Ti$_2$TaCo$_3$ in P4/mmm, (101) surface, 11.0 Å thick by r2SCAN+rVV10 => work function Φ 4.09 eV
Mg$_2$OS in Pmmn, substitutional arsenic on the sulfur site (As$_{S}$), 1-in-8 replacement by HSE06 => a-axis lattice constant 3.499 Å, cell length b 4.034 Å, c 7.934 Å, ⟨d⟩ from the doped site to its 7 NNs 2.750 Å, relative change in volume per atom 1.378 %